Calculated properties

Task: estimate the r2SCAN+rVV10 result for Bi28K4Pb11Sr28 (No. 195).
Answer: density 6.41 g/cm³, energy above competing phases 131 meV/atom and cohesive energy 3.03 eV/atom